Computed values

Q: What does r²SCAN+rVV10 give for a bilayer with TeO$_2$ on top of MoSeS?
A: The adhesion energy is 16.3 meV Å⁻², the d$_{interlayer}$ is 3.08 angstrom and the interface dipole potential step is -0.100 eV.

Q: What does r²SCAN+rVV10 give for a bilayer with PbFI on top of GeH?
A: The adhesion energy is 7.20 meV Å⁻², the d$_{interlayer}$ is 2.88 angstrom and the interface dipole potential step is -0.0871 eV.

Task: estimate the r²SCAN+rVV10 result for PdS2 on MoSeS.
Answer: adhesion energy 16.8 meV Å⁻², d$_{interlayer}$ 3.21 angstrom and interface dipole potential step -0.0848 eV

Q: What does r²SCAN+rVV10 give for Mo0.25W0.75Te2 on SnS?
A: The adhesion energy is 19.6 meV Å⁻², the d$_{interlayer}$ is 3.57 angstrom and the interface dipole potential step is -0.0436 eV.

Task: estimate the r²SCAN+rVV10 result for a bilayer with WSe$_2$ on top of ZrNI.
Answer: adhesion energy 16.1 meV Å⁻², d$_{interlayer}$ 3.70 angstrom and interface dipole potential step 0.0546 eV

Task: estimate the r²SCAN+rVV10 result for a bilayer with Bi$_2$Te$_2$S on top of In2Se3-down.
Answer: adhesion energy 13.1 meV Å⁻², d$_{interlayer}$ 3.55 angstrom and interface dipole potential step -0.0264 eV

Task: estimate the r²SCAN+rVV10 result for PtO2 on BiITe.
Answer: adhesion energy 14.9 meV Å⁻² and d$_{interlayer}$ 3.05 angstrom

Q: What does r²SCAN+rVV10 give for a bilayer with BiOCl on top of GeS?
A: The adhesion energy is 13.6 meV Å⁻², the d$_{interlayer}$ is 3.28 angstrom and the interface dipole potential step is -0.0795 eV.

Task: estimate the r²SCAN+rVV10 result for Ca(OH)2 on In2Se3-oct (remark: unreliable, as it has next to no gap).
Answer: adhesion energy 11.5 meV Å⁻² and d$_{interlayer}$ 2.41 angstrom

Task: estimate the r²SCAN+rVV10 result for SnS on PtS2.
Answer: adhesion energy 19.7 meV Å⁻², d$_{interlayer}$ 3.18 angstrom and interface dipole potential step -0.403 eV

Task: estimate the r²SCAN+rVV10 result for a bilayer with BiITe on top of GeBi$_2$Te$_4$.
Answer: adhesion energy 13.0 meV Å⁻², d$_{interlayer}$ 3.60 angstrom and interface dipole potential step -0.0178 eV

Task: estimate the r²SCAN+rVV10 result for a bilayer with PtSSe on top of Mo$_{0.75}$W$_{0.25}$Se$_2$.
Answer: adhesion energy 16.0 meV Å⁻², d$_{interlayer}$ 3.53 angstrom and interface dipole potential step 0.0336 eV

Q: What does r²SCAN+rVV10 give for a bilayer with CaFI on top of WTeS?
A: The adhesion energy is 12.9 meV Å⁻², the d$_{interlayer}$ is 3.56 angstrom and the interface dipole potential step is -0.106 eV.

Task: estimate the r²SCAN+rVV10 result for a bilayer with MoSi$_2$N$_4$ on top of MgAl$_2$S$_4$.
Answer: adhesion energy 15.9 meV Å⁻², d$_{interlayer}$ 3.23 angstrom and interface dipole potential step -0.0638 eV

Task: estimate the r²SCAN+rVV10 result for a bilayer with WTeS on top of HfSe$_2$.
Answer: adhesion energy 15.6 meV Å⁻², d$_{interlayer}$ 3.40 angstrom and interface dipole potential step 0.000666 eV

Task: estimate the r²SCAN+rVV10 result for BiITe on MgAl2Se4.
Answer: adhesion energy 11.1 meV Å⁻², d$_{interlayer}$ 3.70 angstrom and interface dipole potential step 0.0741 eV